| Formula | Case | Method | Remark | Ionisation energy (from the bulk band edge, polarization's positive face) [eV] | Ionisation energy (from the bulk band edge, polarization's negative face) [eV] |
|---|---|---|---|---|---|
| freestanding (111)-oriented Hf0.5Zr0.5O2 thin film 5 cation layers thick, cut from the ferroelectric orthorhombic Pca2_1 phase | polar c axis, alternating Hf and Zr planes, 1 O adsorbed as peroxide on each surface per 45 Å² cell | r2SCAN+rVV10 | the same calculation in HSE06 missed its lab check; the k-mesh can miss a band edge | 6.51 | 8.39 |